Computed values

monoclinic Te5Se (C2, #5); r²SCAN+D3(BJ); mean bond length at the Te site for 2-fold coordination: 2.798 Å; mean bond length at the Se site for 2-fold coordination: 2.627 Å
triclinic Ga2TeS2 (P1, #1); GGA-PBE; mean bond length at the Te site for 2-fold coordination: 2.610 Å
monoclinic Ag2As2S3TeSe2 (Cm, #8); GGA-PBEsol; mean bond length at the Te site for 2-fold coordination: 2.730 Å; mean bond length at the Se site for 2-fold coordination: 2.464 Å
In4Te3S3 (P1); GGA-PBEsol; mean bond length at the Te site for 2-fold coordination: 2.813 Å